bare Cu(111), reaction TiI4 → TiI3* + I* at a full inhibitor layer of butanethiol (bound by BuSH → C4H9S* + ½ H2; 6.1 per nm²), less one molecule per cell,, 1.48 nm² cell; optB88-vdW//r²SCAN+rVV10 (remark: not checked against measurements; an inhibitor lifts off the surface, over an unknown barrier; from a constrained structure, not a true saddle; includes a rearrangement of the surface; other bonds change too; the inhibitors move aside, over an unknown barrier; the top may be a constrained point on the way into the layer); apparent activation energy relative to the separated reactants: 1.09 eV; change in transition-state energy on inhibition, inhibited minus uninhibited, most favourable site on each surface: 3.13 eV
amorphous HfO₂ with 6.7 OH/nm², reaction [C4H9S]* + Y(MeCp)3 → MeCp* + [C4H9S]Y(MeCp)2 (Y(MeCp)3 = tris(methylcyclopentadienyl)yttrium) at a full inhibitor layer of butanethiol (bound by BuSH + OH* → C4H9S* + H2O; 3.3 per nm²), less one molecule per cell,, 1.19 nm² cell; rev-vdW-DF2//r²SCAN+rVV10 (remark: not checked against measurements; from a constrained structure, not a true saddle; one patch of a glass that a learned potential made; the constraint may raise the top; the products lie above the transition state); apparent activation energy relative to the separated reactants: 1.12 eV
amorphous SiO₂ with 4.1 OH/nm², reaction O-[C3H9Si]* + AlH3(NMe3) → O-AlH2(NMe3)* + [C3H9Si]H (AlH3(NMe3) = trihydrido(trimethylamine)aluminium) at a full inhibitor layer of (dimethylamino)trimethylsilane (bound by SiMe3(NMe2) + H* → SiC3H9* + C2H7N; 2.8 per nm²), less one molecule per cell,, 1.45 nm² cell; ωB97M-V//r²SCAN+rVV10 (remark: not checked against measurements; from a constrained structure, not a true saddle; one patch of a glass that a learned potential made; the slab has a lower form); apparent activation energy relative to the separated reactants: 0.31 eV; activation barrier from the adsorbed state: 0.99 eV
clean Ru(0001) surface, reaction CCTBA → C12H9Co2O6* + H* (by C-H scission; CCTBA = dicobalt hexacarbonyl tert-butylacetylene) at a full inhibitor layer of (dimethylamino)trimethylsilane (bound by SiMe3(NMe2) → SiC5H14N* + ½ H2; 1.9 per nm²), less one molecule per cell,, 1.57 nm² cell; optB88-vdW//r²SCAN+rVV10 (remark: not checked against measurements; an unconfirmed saddle); apparent activation energy relative to the separated reactants: -6.04 eV; activation barrier from the adsorbed state: 0.18 eV; change in transition-state energy on inhibition, inhibited minus uninhibited, most favourable site on each surface: -0.46 eV
clean W(110) surface, reaction HfI4 → HfI3* + I* at a full inhibitor layer of butanethiol (bound by BuSH → C4H9S* + ½ H2; 6.1 per nm²), 1.48 nm² cell; r²SCAN+rVV10 (remark: not checked against measurements; from a constrained structure, not a true saddle; the inhibitors move aside, over an unknown barrier); apparent activation energy relative to the separated reactants: 3.54 eV; activation barrier from the adsorbed state: 3.98 eV; change in transition-state energy on inhibition, inhibited minus uninhibited, most favourable site on each surface: 8.74 eV
pristine (100) surface of TiN, reaction MoCl5 → MoCl4* + Cl* at a full inhibitor layer of acetone (bound by acetone → C3H5O* + ½ H2; 3.4 per nm²), less one molecule per cell,, 1.78 nm² cell; rev-vdW-DF2//r²SCAN+rVV10 (remark: not checked against measurements; from a constrained structure, not a true saddle); apparent activation energy relative to the separated reactants: -2.59 eV; activation barrier from the adsorbed state: 0.86 eV; change in transition-state energy on inhibition, inhibited minus uninhibited, most favourable site on each surface: 2.24 eV
clean Mo(110) surface, reaction Ta(NtBu)(NMe2)3 → C10H26N4Ta* + H* (by C-H scission; Ta(NtBu)(NMe2)3 = (tert-butylimido)tris(dimethylamido)tantalum) at a full inhibitor layer of butanethiol (bound by BuSH → C4H9S* + ½ H2; 5.9 per nm²), less one molecule per cell,, 1.54 nm² cell; rev-vdW-DF2//r²SCAN+rVV10 (remark: not checked against measurements; from a constrained structure, not a true saddle); apparent activation energy relative to the separated reactants: 3.18 eV; change in transition-state energy on inhibition, inhibited minus uninhibited, most favourable site on each surface: 6.16 eV